| Crystal | Space group | System | Functional | Remark | Result | measured |
|---|---|---|---|---|---|---|
| HfZrTeSe | Pm | 1 + 1 superlattice | optB86b-vdW | - | density of electronic states g(E) within roughly 0.4 eV on either side of the Fermi level 0.411 states/eV per atom | - |
| magnesium zirconate (MgZrO₃) | R3c, rhombohedral | - | HSE | doubtful | directionally averaged hole effective mass (harmonic mean) 2.175 m_0 | - |
| ordered Ba₀.₅Sr₀.₅CaAg | Amm2, orthorhombic | periodic 1/1 multilayer | GGA-PBEsol | - | atomic volume 33.7 Å³ per atom | - |
| tetragonal rutile tin dioxide | - | - | HSE | - | calculated band gap 2.90 eV | band gap = 3.5 eV (n-type electrode) |
| KGaOTe | Pmm2, orthorhombic | - | LAK | doubtful: the k-mesh, or the interpolation on it, may be too coarse | density of electronic states g(E) within roughly 0.4 eV on either side of the Fermi level 0.164 states/eV per atom | - |
| Ru₂Si | Pnma, orthorhombic | - | MACE-MPA-0 (machine-learned potential) | - | atomic volume 13.1 Å³ per atom | - |
| ordered CoTe₀.₅Se₀.₅S | Pm, monoclinic | periodic 1/1 multilayer | MACE-MPA-0 (machine-learned potential) | - | isotropic shear modulus μ (Hill approximation) 58.77 GPa; polycrystalline Young's modulus (Hill) 148.7 GPa; maximum zone-centre vibrational frequency of the computational cell 279.8 cm-1; ν_VRH 0.265; longitudinal sound velocity vl (polycrystalline) 5.321 km/s; transverse sound velocity vt of the polycrystalline aggregate 3.007 km/s | - |
| Ge₃SSeTe | Imm2, orthorhombic | - | GGA-PBEsol | - | atomic volume 22.5 Å³ per atom | - |